When hexagonal Nb₃CN₂ (P6₃/mcm, #193) (compare: mixture) is calculated with DFT-PBEsol, the PBEsol band gap is 0.00 eV.
When tetragonal Zn₄Ni₂RbSb₂ (I4/mmm, #139) is calculated with r²SCAN+rVV10, the atomic volume is 20.4 Å3/atom.
When ThNiIn (P-62m) is calculated with DFT-r2SCAN, the G-modulus is 40 GPa and the tensile modulus is 106 GPa.
We ran DFT-r2SCAN on orthorhombic Cu₄Ho₃Ge₄ (Immm, #71) and found that its occupied Cu d-band center is -3.36 eV.
We ran DFT-HSE06 on cubic CuAgK₂F₆ (Fm3̄m, #225) and found that its calculated direct band gap is 1.95 eV and its mass density is 3.94 g/cc.
When alpha-thorium disilicide is calculated with r²SCAN+rVV10, the net magnetization is 0.00 μB/atom.
When cubic AlAgTl₂F₆ (Fm3̄m, #225) is calculated with PBE0, the atomic volume is 15.8 Å3/atom.
We ran DFT-HSE06 on rhombohedral Cs₃OCN (R3c, #161) and found that its calculated direct band gap is 2.25 eV.
We ran DFT-PBE on trigonal Sn₂CoCsS₆ (P3̄1m, #162) and found that its heat of formation is -0.63 eV per atom.
We ran DFT-PBE on tetragonal VTi₂H₆ (I4/mmm, #139) and found that its net magnetization is 0.00 μB/atom.
We ran DFT-r2SCAN on monoclinic SnNa₂S₃ (C2/m, #12) and found that its atomic volume is 21.2 Å3/atom.
We ran DFT-r2SCAN on W2NiIr4Ga (P4/mmm) and found that its mass density is 18.69 g/cc, its cohesive energy of the solid is 6.80 eV per atom and its DOS at the Fermi level is 0.49 per eV per atom.